Calculated properties

We ran WC on platinum pernitride (PtN2) (space group #205) and found that its atomic volume is 9.3 A^3/atom.